First-principles data

compound, system, theory, remark, quadrupole coupling eQVzz/h of ¹¹B [MHz]
cubic boron nitride, "Mg incorporated on the B sublattice, charge 0, spin 1/2, about C3v symmetry, nucleus: B with 4 N at 1.50 to 1.59 Å, 3.23 Å from the atom with the most spin, mean of 6 alike", DD-PBE0 on HSE06 geometries, "the sign means little, as η is near 1", -0.58